Computed values

neodymium tin sulfide (Nd2SnS5) (Pbam, No. 55)
functional: r2SCAN
electron effective mass: 0.22 m_e